Computed values

## α-cristobalite SiO2(101) with 4.9 single silanols per nm², band of the symmetric C-H stretch of CH2 bonded to C and O (3 modes per cell) at the reacting site after the step O-H* + Hf(OEt)4 → O-Hf(OEt)3* + EtOH, 1.6 nm² cell
DFT-PBEsol results
remark: not checked against measurements; the product may have lower forms; rough, from few k-points
infrared intensity (per cell, summed over both in-plane directions): 49 km/mol